Computed values

cubic Li2PtAl intermetallic in F-43m
functional: r2SCAN
resistivity at 300 K: 7.2 μΩ cm

LaYS2 in R-3m
functional: PBEsol
resistivity at 300 K: 15.3 μΩ cm